{"formula": "hexagonal Ca3Ag3SbAs2", "sg": "P-62m", "xc": "r²SCAN", "first-neighbor distance r(Ag–As) [Å]": 2.76, "first-neighbor distance r(Ag–Sb) [Å]": 2.88, "first-neighbor distance r(Ca–As) [Å]": 3.08}
{"formula": "tetragonal CaNiSn3", "sg": "I4mm", "xc": "r²SCAN", "first-neighbor distance r(Ni–Sn) [Å]": 2.45, "first-neighbor distance r(Ca–Sn) [Å]": 3.37}
{"formula": "tetragonal Nb7Ru", "sg": "I4/mmm", "xc": "r²SCAN", "minimum Nb–Nb interatomic distance [Å]": 2.80, "first-neighbor distance r(Nb–Ru) [Å]": 2.80}
{"formula": "AgScTe2", "sg": "P-4m2", "xc": "r²SCAN+rVV10", "first-neighbor distance r(Ag–Te) [Å]": 2.82, "first-neighbor distance r(Sc–Te) [Å]": 2.82}
{"formula": "RbSb2O4(PO4)", "sg": "C2/c", "xc": "r²SCAN", "first-neighbor distance r(P–O) [Å]": 1.52, "first-neighbor distance r(Sb–O) [Å]": 1.93, "first-neighbor distance r(Rb–O) [Å]": 2.86}
{"formula": "CsRb4CuO2Se", "sg": "P4/mmm", "xc": "r²SCAN+rVV10", "first-neighbor distance r(Cu–O) [Å]": 1.78, "first-neighbor distance r(Rb–O) [Å]": 2.80, "first-neighbor distance r(Cs–O) [Å]": 2.88, "first-neighbor distance r(Rb–Se) [Å]": 3.68}
{"formula": "rhombohedral C22H28Cl6O9", "sg": "R3m", "xc": "r²SCAN+rVV10", "first-neighbor distance r(H–O) [Å]": 0.99, "first-neighbor distance r(C–H) [Å]": 1.08, "first-neighbor distance r(C–O) [Å]": 1.42, "first-neighbor distance r(C–Cl) [Å]": 1.78}
{"formula": "rhombohedral Ca2PdZn16", "sg": "R3m", "xc": "r²SCAN", "minimum Zn–Zn interatomic distance [Å]": 2.54, "first-neighbor distance r(Pd–Zn) [Å]": 2.60, "first-neighbor distance r(Ca–Zn) [Å]": 3.09, "first-neighbor distance r(Ca–Pd) [Å]": 3.10}
{"formula": "orthorhombic Ca2HgAsP", "sg": "Cmc21", "xc": "r²SCAN", "first-neighbor distance r(Hg–P) [Å]": 2.59, "first-neighbor distance r(Hg–As) [Å]": 2.78, "first-neighbor distance r(Ca–P) [Å]": 2.86}
{"formula": "triclinic C30H22N2O2S4", "sg": "P-1", "xc": "r²SCAN+rVV10", "first-neighbor distance r(C–H) [Å]": 1.08, "first-neighbor distance r(C–O) [Å]": 1.21, "minimum C–C interatomic distance [Å]": 1.37, "first-neighbor distance r(C–N) [Å]": 1.37, "first-neighbor distance r(C–S) [Å]": 1.65}
{"formula": "orthorhombic Nb5Co", "sg": "Cmmm", "xc": "r²SCAN", "first-neighbor distance r(Nb–Co) [Å]": 2.72, "minimum Nb–Nb interatomic distance [Å]": 2.76}
{"formula": "orthorhombic Sr4InGe3", "sg": "Pmm2", "xc": "r²SCAN", "minimum Ge–Ge interatomic distance [Å]": 2.68, "first-neighbor distance r(In–Ge) [Å]": 2.77, "first-neighbor distance r(Sr–Ge) [Å]": 3.32, "first-neighbor distance r(Sr–In) [Å]": 3.36}